1. wurtzite AlN (P63mc), -0.5% uniaxial strain along [0001]: r²SCAN average Poisson strain 0.098 %